crystal & space group & theory & remark & formation enthalpy [eV/atom] \\
\hline
orthorhombic PbCdSn$_{2}$Se$_{4}$ & Pmmm, orthorhombic & r2SCAN+rVV10 & - & -0.54 \\
Zr4Ta4Se3S & I4mm & DFT-r2SCAN & doubtful: it includes the strain energy of another functional's geometry & -0.97 \\
monoclinic BaSr$_{3}$Cd$_{4}$In$_{4}$ & Pm, monoclinic & DFT-HSE06 & - & -0.46 \\
orthorhombic TiRuC & Pmn2$_{1}$, orthorhombic & WC & doubtful: it includes the strain energy of another functional's geometry & -0.49 \\
rhombohedral Li$_{3}$MoS$_{3}$F$_{3}$ & R3, rhombohedral & optB88-vdW & - & -2.00 \\
monoclinic Ag$_{2}$Se$_{3}$Mo$_{3}$O$_{16}$ & C2, monoclinic & DFT-PBEsol & - & -1.28 \\
Hg3NI3 & Pm & DFT-HSE06 & - & 0.06 \\
triclinic Zn$_{4}$Hf$_{3}$SnO$_{12}$ & P$\bar{1}$, triclinic & DFT-r2SCAN & - & -2.54 \\
tetragonal NaBiW$_{2}$O$_{8}$ & I$\bar{4}$, tetragonal & DFT-HSE06 & - & -1.97 \\
trigonal Sc$_{2}$Te & P$\bar{3}$m1, trigonal & DFT-HSE06 & doubtful: it includes the strain energy of another functional's geometry & -0.72 \\
monoclinic MgH$_{4}$O$_{2}$I$_{2}$ & C2/m, monoclinic & DFT (LDA) & doubtful: it includes the strain energy of another functional's geometry & -1.36 \\
orthorhombic In$_{4}$GaAsSb$_{4}$ & Imm2, orthorhombic & DFT-HSE06 & doubtful: it includes the strain energy of another functional's geometry & -0.24 \\
A15 V$_{3}$Ga & - & SevenNet-0 (machine-learned potential) & - & -0.18 \\
rhombohedral CaCAs$_{2}$ & R$\bar{3}$m, rhombohedral & DFT-PBEsol & - & 0.31 \\
rhombohedral CdPb$_{2}$Zn$_{2}$Se$_{5}$ & R3m, rhombohedral & DFT-PBEsol & - & -0.44 \\
orthorhombic Na$_{3}$HF$_{2}$ & Immm, orthorhombic & SevenNet-0 (machine-learned potential) & - & -1.84 \\
rhombohedral PbCd$_{5}$S$_{6}$ & R3, rhombohedral & DFT-r2SCAN & - & -0.75 \\
Al5P3Bi2 & R3m & BEEF-vdW & - & -0.22 \\
orthorhombic WVO$_{4}$ & Imm2, orthorhombic & DFT-HSE06 & doubtful & -2.20 \\
tetragonal BaAl$_{2}$Se$_{4}$ & I4/m, tetragonal & DFT-PBEsol & - & -1.23 \\
Sn4Se3Te & Cmmm & DFT-r2SCAN & - & -0.36 \\
orthorhombic Li$_{2}$PbSe$_{3}$ & Imm2, orthorhombic & DFT-HSE06 & - & -0.78 \\
rhombohedral ZnCd$_{4}$Se$_{5}$ & R3m, rhombohedral & PET-MAD-S 1.6 (machine-learned potential) & - & -0.77 \\
orthorhombic Na$_{2}$V$_{2}$Br$_{5}$Cl & Amm2, orthorhombic & PET-OMat-S (machine-learned potential) & not the ground state & -1.21 \\